Cd3Hg3S5Te (Cm), neutral S vacancy (site 1 of 3), 36-atom cell, from the pure elements
functional: r2SCAN
remark: doubtful: it includes the strain energy of another functional's geometry
energy of formation: 1.5 eV